Calculated properties

HSE06 on r2SCAN+rVV10 geometries run on 4L WS2 (AbA BaB AcA CaC), stacking written from the bottom layer up, anion sites capitalized (remark: not checked against measurements) finished: proportion of the conduction-band-edge state localised in layer 1 from the bottom = 0.00 %, proportion of the conduction-band-edge state localised in layer 2 from the bottom = 100 %, proportion of the conduction-band-edge state localised in layer 3 from the bottom = 0.00 %, proportion of the conduction-band-edge state localised in layer 4 from the bottom = 0.00 %
rev-vdW-DF2 run on CHC-covered Sc/Si-terminated ScSi(010) (c < a < b setting), in-plane cell area 1.16 nm² (remark: the surface itself rearranges; at best metastable in rev-vdW-DF2; lies above a mixture of thinner and denser layers in rev-vdW-DF2) finished: work function at a coverage of 8.6 per nm² = 3.73 eV, layer-averaged Bader charge of the adsorbates at a surface density of 8.6 nm⁻² = -1.42 e